{"formula": "rhenium (Re)", "sg": "P63/mmc", "case": "substitutional Hf solute on the Re site at the (0001) deformation fault (I2)", "xc": "r²SCAN", "remark": "this method missed its lab check", "change in fault energy per 1% of sites, estimated for a dilute random solid solution [mJ/m²]": -51.0}
{"formula": "the gas-phase reaction RuO2 → RuO + O", "xc": "a collision-limit estimate on CCSD(T)//PBE0-D3(BJ) with Lindemann falloff", "remark": "not checked against measurements; a large T1 diagnostic; spin-orbit coupling is treated only roughly; the products need a change of spin", "decadic logarithm of the maximum rate coefficient in s⁻¹ at 300 °C in 100 Pa of N2": -38.4}